Co$_{2}$Zr$_{3}$Ge$_{4}$ in C2/m was studied in DFT (PBEsol), where its electronic DOS in a window of about ±0.4 eV centered on the Fermi energy equals 0.621 states/eV per atom. TaNbCo2Cu2 in Cm was studied in HSE12s, where its electronic DOS in a window of about ±0.4 eV centered on the Fermi energy equals 0.823 states/eV per atom. A neutral zinc-on-magnesium antisite defect in MgIrZn in C2/m (supercell size: 36 atoms) was studied in DFT (PBEsol), where its electronic DOS in a window of about ±0.4 eV centered on the Fermi energy equals 0.557 states/eV per atom. The neutral magnesium vacancy (site 3 of 3) in SrMg$_{6}$Ga$_{2}$ in P4/mmm (supercell size: 36 atoms) was studied in DFT (PBEsol), where its electronic DOS in a window of about ±0.4 eV centered on the Fermi energy equals 0.429 states/eV per atom. Ag$_{8}$Au$_{2}$Sn$_{2}$Bi$_{3}$Sb in Fmm2 was studied in r2SCAN meta-GGA, where its electronic DOS in a window of about ±0.4 eV centered on the Fermi energy equals 0.338 states/eV per atom. Within r2SCAN meta-GGA, a neutral Ga vacancy in ZrCuGa in Imm2 (24-atom cell) is found to have an electronic DOS in a window of about ±0.4 eV centered on the Fermi energy of 0.675 states/eV per atom. Within DFT (PBEsol), a barium substitutional on strontium in Sr$_{2}$Au$_{3}$Zn$_{4}$Sn in P$\bar{4}$m2 (doped with 25% barium) is found to have an electronic DOS in a window of about ±0.4 eV centered on the Fermi energy of 0.457 states/eV per atom. MnCo$_{3}$Ga$_{2}$ in P$\bar{3}$m1 was studied in r²SCAN+rVV10, where its electronic DOS in a window of about ±0.4 eV centered on the Fermi energy equals 0.634 states/eV per atom, its DOS spin polarization near E$_{F}$ equals 15.12 % and its highest spin moment of any atom equals 3.197 Bohr magnetons.